First-principles data

rock-salt ZnS (Fm-3m) by PET-OMat-S+D3(BJ) (machine-learned potential) -> energy relative to the P63mc (form 1) phase 250.8 meV/atom